Calculated properties

OH-terminated α-cristobalite SiO<sub>2</sub>(101) with 4.9 single Si-OH groups per nm², band of the antisymmetric N-C stretch of CH3 bonded to N (mixed with the rock of CH3 bonded to N; the lower in wavenumber of 2 such; one mode per cell) at the reacting site after the step O-H* + SiMe2(NMe2)2 → O-SiMe(NMe2)2* + CH4, 1.6 nm² supercell by PBEsol (remark: the product may have lower forms) → mean length of the stretching bonds 1.465 Å